Computed values

## wurtzite GaN (space group P63mc), Re on Ga's site, charge +4, atom: Ga with 4 N at 1.90 to 2.14 Å, 3.3 Å from the defect
HSE06 ΔSCF on r2SCAN geometries results
remark: such values missed their lab check, which had only other elements
binding-energy shift of the Ga 2p photoemission peak from its position in the defect-free material: 1.85 eV

## reaction in water of the H2F3⁻ anion with the silicon nitride model compound Si(NHSiH3)2(NH2)-NHSiH3 to break the Si–N bond, with 3 extra explicit water molecules and 1 M etchant, via an associative route
ωB97M-V/SMD//B3LYP-D4 results
remark: this method missed its lab check
reactant complex (RC) electronic energy relative to infinitely separated reactants: -68.3 kJ mol⁻¹
TS1 electronic energy relative to the free reactants (Si-F bond forms): -56.4 kJ mol⁻¹
electronic energy of the first intermediate (adduct) relative to the separated reactants: -133.9 kJ mol⁻¹
electronic energy of the second transition state (2 hydrogen transfers) with respect to the isolated reactants: -95.0 kJ mol⁻¹
electronic energy of the second intermediate (adduct) relative to the isolated reactants: -125.3 kJ mol⁻¹
electronic energy of the third intermediate (an adduct) with respect to the isolated reactants: -119.7 kJ mol⁻¹

## non-crystalline In-Zn oxide of metal composition In:Zn = 5:1, In atom (bonded to 6 O; to 7 O without the defect; 2.93 Å from the defect) at interstitial H (charge -1; as a hydroxyl; nearest metals Zn at 2.4 Å, In at 2.6 Å, In at 2.6 Å, In at 2.7 Å and In at 2.9 Å)
LAK on r2SCAN geometries results
remark: such values missed their lab check, which had only other elements; a learned potential made the glass; metals trap two of the electrons, and in HSE06 such forms are almost never as stable as charge +1; includes a lasting rearrangement of the glass
C_Q(¹¹⁵In): 184 MHz

## amorphous Ga-Zn oxide (Ga:Zn = 1:5), Zn atom (neighbours O at 1.90, 1.92 and 1.92 Å; nearest metal Zn at 3.12 Å; 2.57 Å from the defect) at an O vacancy (charge +2; the missing O was bonded to 1 Ga and 3 Zn; nearest metals Zn at 2.0 Å, Zn at 2.4 Å, Zn at 2.6 Å, Ga at 2.6 Å and Zn at 3.0 Å)
DFT-r2SCAN results
remark: not checked against measurements; a learned potential made the glass; without the cell's charged background, about 0.2 eV higher per unit of positive charge; with the core hole its sign may differ
Zn 1s binding energy shift in the initial-state approximation, relative to the Zn mean in the pristine film: 0.83 eV
Zn 1s binding energy shift in the initial-state approximation, relative to the same atom without the defect: 0.66 eV

## bare (10-10) surface of AlN, ordered monolayer of the sulfonic acid C8H18O3S (R-SO3H → RSO3* + H*, R = octyl, H* on a surface anion)
rev-vdW-DF2 results
remark: not checked against measurements; a small difference, which magnifies errors
reaction energy per additional molecule as coverage goes from 2.59 to 3.24 nm⁻² (negative if favourable): -5.9 eV
reaction energy per additional molecule as coverage goes from 3.24 to 4.32 nm⁻² (negative if favourable): -3.0 eV

## rs-MgO (16-f.u. supercell, 6 Mg replaced with Be), SG P1, 1 SQS cell, unstressed
r2SCAN+rVV10 results
remark: not checked against measurements; the rock-salt cell is probably only metastable; the rock-salt cell is far from its ideal form
fraction of Be character at the bottom of the conduction band: 0.13

## ordered Ga0.25Al0.75P (space group No. 215), lithium replacing gallium, ordered alloy, chemical potentials referenced to the elemental phases
r2SCAN with HSE06 band edges results
remark: not checked against measurements
formation energy ΔE_f with the Fermi level at the center of the bandgap: 1.65 eV
thermodynamically stable charge state at E_F = E_VBM + E_g/2: -2 e

## HiPr-amd adsorbed on Al-terminated NiAl(100), HiPr-amd: N,N'-diisopropylacetamidine
rev-vdW-DF2 results
remark: this method missed its lab check
chemisorption or physisorption energy (negative if bound): -2.76 eV
reaction energy to form it from the gases CH4, NH3 and H2: 3.93 eV

## H at an O vacancy near the interface of SiO2 with the polar faces of 4H-SiC, a-SiO2, 3.1 Å from interface 1 with the Si-terminated (0001) face of 4H-SiC
HISS results
remark: one site in one model; shallow levels aren't counted; the passivant doesn't stay bonded at the defect; its rebonding leaves an atom further out short of a bond
equilibrium charge state for E_F = E_VBM of 4H-SiC: 3 e
stable charge state for E_F at the 4H-SiC conduction band minimum: -1 e

## Ge(001)-(2×1):H surface, apart from the reacting sites, reaction F* + H* → HF(g) (recombinative desorption) at the two atoms of one dimer (Ge-F and Sn-H), surface cell area 2.56 nm²
transition-state theory on HSE06-D3(BJ)//r2SCAN+rVV10 with a ωB97M-V cluster correction results
remark: r2SCAN+rVV10 missed its lab check on barriers
log10[k(300 °C)/s⁻¹]: -3.5
log10[k(400 °C)/s⁻¹]: -1.0
log10[k(500 °C)/s⁻¹]: 0.8

## non-crystalline In-Zn oxide of metal composition In:Zn = 1:1, O atom (bonded to 2 In and 2 Zn; 3.02 Å from the defect) at an O vacancy (charge +2; the missing O was bonded to 2 In and 2 Zn; nearest metals In at 2.4 Å, In at 2.7 Å, Zn at 2.7 Å, Zn at 2.7 Å and Zn at 2.7 Å)
DFT-r2SCAN results
remark: such values missed their lab check; a learned potential made the glass
oxygen-17 quadrupolar coupling C_Q: -2.07 MHz
electric field gradient asymmetry parameter: 0.68

## gaseous Se(OH)(OtBu), name: (tert-butoxo)(hydroxo)selenium
ωB97X-D3(BJ) results
Hirshfeld atomic charge of Se: 0.21 e
sum of Hirshfeld atomic charges over the OH ligand: -0.10 e
net charge on the t-BuO group from Hirshfeld population analysis: -0.11 e

## non-crystalline Ga-Zn oxide of metal composition Ga:Zn = 1:1, O atom (bonded to 3 Ga; 3.76 Å from the defect) at an O vacancy (charge +2; the missing O was bonded to 1 Ga and 2 Zn; nearest metals Ga at 2.3 Å, Zn at 2.4 Å, Zn at 2.9 Å, Ga at 2.9 Å and Ga at 3.1 Å)
HSE06 on r2SCAN geometries results
remark: such values missed their lab check; a learned potential made the glass
oxygen-17 quadrupolar coupling C_Q: 6.58 MHz

## non-crystalline In-Zn oxide of metal composition In:Zn = 1:2, O atom (neighbours Zn at 1.97 Å (which has 4 O), Zn at 1.97 Å (5 O), In at 2.16 Å (5 O), In at 2.21 Å (5 O); 3.61 Å from the defect) at an O vacancy (charge +2; the missing O was bonded to 2 In and 2 Zn; nearest metals Zn at 2.1 Å, Zn at 2.3 Å, In at 2.4 Å, In at 2.4 Å and Zn at 2.8 Å), spectral broadening 1 eV, measured ZnO peak used as the energy calibration standard
LAK with a full core hole on r2SCAN geometries results
remark: such values missed their lab check; a learned potential made the glass; includes a lasting rearrangement of the glass
oxygen K-edge XAS onset (0.25 Mb cross-section threshold): 531.74 eV
O K-edge XAS intensity-weighted average energy (IWAE, 528–548 eV): 538.28 eV
O K-edge NEXAFS peak position (1st of 2): 535.4 eV
O K-edge photoabsorption peak location (no. 2 of 2): 541.6 eV

## non-crystalline In-Zn oxide of metal composition In:Zn = 2:1, O atom (bonded to 2 In and 2 Zn; 3.24 Å from the defect) at an O vacancy holding one H (charge -1; as H on metal; the missing O was bonded to 3 In; nearest metals In at 1.8 Å, In at 2.0 Å, In at 3.0 Å, In at 3.5 Å and Zn at 3.5 Å)
HSE06 on r2SCAN geometries results
remark: such values missed their lab check; a learned potential made the glass; it may ionize in a larger cell; metals trap two of the electrons, and in HSE06 such forms are almost never as stable as charge +1; includes a lasting rearrangement of the glass
oxygen-17 quadrupolar coupling C_Q: 2.40 MHz

## gas-phase oxidative addition Rh(hfac)(CO)2 + HI -> RhH(hfac)I(CO)2 (hfac = hexafluoroacetylacetonate), hfac: hexafluoroacetylacetonate
PW6B95-D3(BJ)//ωB97X-D3(BJ) results
remark: the same calculation in ωB97M-V missed its lab check on activation energies
H(TS) − H(separated reactants) at 298 K on the singlet (S = 0) surface: 39.7 kJ mol⁻¹

## zinc-blende GaAs (space group F-43m), Sn on Ga's site next to a vacancy of As, net spin 0 μB at charge +2 and 1 μB at charge +1
HISS results
remark: one charge is never the lowest (negative U); such values missed their lab check
relaxation energy in charge state +2, from the equilibrium geometry of charge state +1: 0.40 eV
mean number of phonons emitted (Huang–Rhys factor) on relaxing in charge state +2 from the charge +1 geometry: 31
ħω_eff, charge state q = +2, along the +2/+1 configuration coordinate: 12 meV
relaxation energy in charge state +1, from the equilibrium geometry of charge state +2: 0.46 eV
mean number of phonons emitted (Huang–Rhys factor) on relaxing in charge state +1 from the charge +2 geometry: 34
ħω_eff, charge state q = +1, along the +2/+1 configuration coordinate: 13 meV

## C (space group Fd-3m), In on C's site, charge 0, spin 1/2, about C3v symmetry, nucleus: C with 4 C at 1.49 to 1.56 Å, 1.49 Å from the atom with the most spin, mean of 3 alike
DFT-HSE06 results
smallest-magnitude principal value of the ¹³C hyperfine tensor: -12.8 MHz
A(¹³C) principal value (second largest in magnitude): -18.9 MHz
largest-magnitude principal component of the carbon-13 HFC tensor: -20.6 MHz
core spin-polarisation contribution to the ¹³C Fermi contact term: -0.11 MHz

## dinickel silicide (space group No. 62), platinum diffusing by the vacancy mechanism, substitutional on the Ni site, paired with a Ni vacancy, b < a < c setting
RPBE on r2SCAN geometries results
remark: not checked against measurements
binding energy of the solute–vacancy pair (positive values mean binding): 0.21 eV

## YAG (YAG), copper replacing aluminum, substitutional site 16a, coordination number 6 with O ligands, mean bond length at the site 1.92 Å
DD-RSH-CAM results
remark: this method missed its lab check
minimum stable charge q_min: -2 e

## vapor-phase conversion of NbH2F3 and SiH4 into NbH3F2 and SiH3F by exchange of ligands
ωB97X-D3(BJ) results
d(Nb–H) of the new bond in the first product: 1.71 Å
Nb–H Mayer bond order in the first product (new bond): 0.95
q_Hirshfeld(Nb) in product 1: 0.81 e
d(Si–F) of the new bond in the second product: 1.61 Å
MBO of the newly formed Si–F bond in product 2: 1.06
Hirshfeld charge of the silicon atom in the second product: 0.43 e

## the second transition state in the aqueous cleavage of the Si-Si bond of Si(OH)F-Si on an edge of a ten-atom cage cut from silicon and capped with H, as on a (100) face (a cluster model of silicon) by OH⁻ with N(CH3)4⁺, 3 further explicit waters, etchant at 1 mol/L, its parts already together, associative path; at this point: Si-Si breaks
B3LYP-D4/C-PCM results
internuclear distance of the scissile Si–Si bond to the leaving group: 3.026 Å
magnitude of the imaginary vibrational frequency: 61 cm-1

## the aqueous cleavage of the Si-N bond of Si(OSi(OH)3)(OH)2-NHSiH3 (a cluster model of nitride with silica on it) by F⁻ with NH4⁺, 3 further explicit waters, etchant at 1 mol/L, its parts already together, associative path
ωB97M-V/SMD//B3LYP-D4 results
remark: this method missed its lab check; ωB97M-V's Si-N barriers are far below those from measured etch rates
ΔG‡ at 25 °C (maximum rise in G from the reactants or any prior minimum): 38.1 kJ mol⁻¹
log10 of the Eyring rate constant per bond (s⁻¹) at 25 °C and 1 M preassociated etchant: 6.1

## β-Si3N4(0001) surface with 6.0 OH and 6.0 NH groups per nm², surface O atom (bonded to Si; accepting 3 H bonds from N; level with the adsorbate-free surface's top heavy atom) beside reacted Ta(NtBu)(NEt2)3 (turned into C16H40N4Ta (with H from the slab, with no bond to the surface)), adsorption density 0.67 nm⁻²
r2SCAN on r2SCAN+rVV10 geometries results
remark: the surface is metastable, as it has a lower form; other products may be lower
O Bader charge (ground state): -1.54 e
final-state Bader charge of O, including the core-hole charge: -0.88 e